{"formula": "low-density amorphous structure of InGaZnO4 at 4.75 grams per cubic centimetre", "case": "O atom (bonded to 2 In and 1 Ga; 3.67 Å from the defect) at an O vacancy (charge 0; the missing O was bonded to 2 In and 1 Zn; nearest metals In at 1.8 Å, Zn at 2.2 Å, In at 2.5 Å, Ga at 3.3 Å and In at 3.6 Å)", "xc": "DFT (r2SCAN)", "remark": "such values missed their lab check; a learned potential made the glass; includes a lasting rearrangement of the glass", "quadrupole coupling C_Q of ¹⁷O [MHz]": 5.09, "field-gradient asymmetry η": 0.51}